the aqueous cleavage of the Si-N bond of SiF3-NHCH3 (a cluster model of SiCN) by HF, 3 further explicit waters, etchant at 1 mol/L, associative path by LC-ωPBE-D3(BJ)/SMD//B3LYP-D4 (remark: this method missed its lab check; ωB97M-V's Si-N barriers are far below those from measured etch rates) → Gibbs free energy barrier at 25 °C (largest rise from the reactants or any preceding minimum) 81.1 kJ/mol, lg(k/s⁻¹) per bond from Eyring theory at 25 °C and c(etchant) = 1 mol/L -1.4
aqueous cleavage of the Sn-O bond of Sn(CH3)(OH)2-OSn(OH)2CH3 (a cluster model of a tin-oxo resist) by HF2⁻ with NH4⁺, with 3 extra waters treated explicitly, 1 mol L⁻¹ preassembled etchant, metal first coordinates the incoming group by PBE0-D3(BJ)/SMD//B3LYP-D4 (remark: this method missed its lab check; the metal has fewer neighbors than in many solids, so may react far more easily than its film; the metal may hold too few waters; ωB97M-V's barriers on metals are below measured ones; forms with a further bridge, which can be much lower, were left out) → Gibbs free energy barrier at 25 °C (largest rise from the reactants or any preceding minimum) 27.8 kJ/mol, log₁₀(k_TST/s⁻¹) per bond (25 °C, [preassociated etchant] = 1 M) 7.9
Ge–Ge bond-breaking reaction of N(CH3)4⁺/OH⁻ with Ge(OH)3-GeH3, a cluster model for germanium, in water, associative route in 1 M pre-associated etchant with 3 extra explicit solvent waters by PBE0-D3(BJ)/SMD//B3LYP-D4 (remark: this method missed its lab check; ωB97M-V's barriers for Ge and SiGe are far above those from measured etch rates) → Gibbs free energy barrier at 25 °C (largest rise from the reactants or any preceding minimum) 66.0 kJ/mol, log₁₀(k_TST/s⁻¹) per bond (25 °C, [preassociated etchant] = 1 M) 1.2
aqueous cleavage of the Si-Ge bond of SiH-Ge at a corner of a ten-atom cage cut from silicon and capped with H, as on a (111) face, with Si elsewhere (a cluster model of SiGe) by HF, 3 extra explicit H2O, [etchant] = 1 M, associative pathway by ωB97M-V/C-PCM//B3LYP-D4 (remark: this method missed its lab check; rough, as its top isn't a saddle; ωB97M-V's barriers for Ge and SiGe are far above those from measured etch rates) → Gibbs free energy barrier at 25 °C (largest rise from the reactants or any preceding minimum) 130.8 kJ/mol, lg(k/s⁻¹) per bond from Eyring theory at 25 °C and c(etchant) = 1 mol/L -10.1